formula  system  theory  remark  lowest segregation energy E_seg,min with respect to the most stable solute site in bulk Ru (negative if bound) [eV]
C at the (11-21)[1-100] symmetric tilt grain boundary in hcp Ru  1.19 solute atoms per nm²  RPBE  the same calculation in r2SCAN missed its lab check  -0.30